DFT results

Task: estimate the ωB97M-V//ωB97X-D3(BJ) result for the gas-phase dissociation ZrCpBr2⁻ → ZrCpBr⁻ + Br (remark: not checked against measurements; a ground state's spin is unsure).
Answer: E_diss at 0 K 4.79 eV

Task: estimate the PBE0-D3(BJ)//ωB97X-D3(BJ) result for the YI₂⁺ + I + 2e⁻ channel in electron ionization of gaseous YI₃ (remark: not checked against measurements).
Answer: 0 K thermochemical limit for the reaction 10.29 eV

Task: estimate the LDA result for Hf₀.₅Zr₀.₅O₂:(Lu,Ta) in the polar Pca2₁ phase, on 12.5% and 12.5% of cation sites respectively (mechanically free, single Hf₁₂Zr₁₂Lu₄Ta₄O₆₄ SQS, monodomain, long axis as 1, polarization as 3, sign of P taken from the fluorite reference) (remark: not checked against measurements).
Answer: elastic stiffness C11 400 GPa, elastic stiffness C22 395 GPa, elastic stiffness C33 373 GPa, elastic stiffness C23 134 GPa, elastic stiffness C13 127 GPa and elastic stiffness C12 163 GPa

Task: estimate the PBEsol result for N/Cu(110) (single adatom) (remark: the same calculation in r2SCAN+rVV10 missed its lab check on barriers).
Answer: ΔE_hop, easy direction 0.368 eV and adatom migration barrier for hopping in the second most favourable direction 0.954 eV

Task: estimate the HSE06 on r2SCAN geometries result for an In atom (neighbours O at 2.08, 2.12, 2.16, 2.17, 2.27 and 2.58 Å; nearest metal Ga at 2.99 Å; 4.58 Å from the defect) at an O vacancy holding one H (charge 0; as H on metal; the missing O was bonded to 1 In, 1 Ga and 1 Zn; nearest metals Zn at 1.8 Å, In at 2.4 Å, Ga at 2.8 Å, In at 3.2 Å and Zn at 3.4 Å) in amorphous InGaZnO4 of low density (5.53 g/cm³) (remark: not checked against measurements; a learned potential made the glass; it may ionize in a larger cell; this method's Ga and In couplings were 30 to 70% too small in two measured radicals; the isotropic part lacks core polarization; this form is never the stable one in HSE06).
Answer: a_iso(¹¹⁵In) 68.7 MHz, smallest-magnitude principal value of the ¹¹⁵In hyperfine tensor 67.4 MHz, second-strongest principal hyperfine coupling to the indium-115 nucleus 67.8 MHz and largest-magnitude eigenvalue of the In-115 hyperfine matrix 70.9 MHz

Q: What does r²SCAN give for Ca/Si co-substituted AlN in the layered hexagonal phase, kept flat, with cation-site fractions of 8.33% and 8.33%, respectively (+1% biaxial strain relative to the wurtzite phase's (0001) plane, one Al₄₀Ca₄Si₄N₄₈ SQS cell) (remark: not checked against measurements)?
A: The lattice constant a is 3.176 angstrom and the c-axis length is 4.426 angstrom.

Q: What does binary-encounter-Bethe (BEB) theory on Hartree-Fock orbitals with an ωB97M-V threshold give for gaseous MoBr(CO)4 (name: bromotetracarbonylmolybdenum) (remark: not checked against measurements; Hartree-Fock's electronic state may differ from DFT's)?
A: The electron collisional ionisation rate coefficient in a Maxwellian plasma with kT_e = 2 eV is 5.6e-16 m³/s, the electron collisional ionisation rate coefficient in a Maxwellian plasma with kT_e = 3 eV is 4e-15 m³/s, the electron collisional ionisation rate coefficient in a Maxwellian plasma with kT_e = 5 eV is 2.4e-14 m³/s and the electron collisional ionisation rate coefficient in a Maxwellian plasma with kT_e = 10 eV is 1.2e-13 m³/s.

Q: What does CCSD(T)//ωB97X-D3(BJ) give for the MoO₂⁺ + I + 2e⁻ channel in electron ionization of gaseous MoO₂I (remark: not checked against measurements; some of this molecule's thresholds have a large triples correction)?
A: The 0 K thermochemical limit for the reaction is 11.71 eV.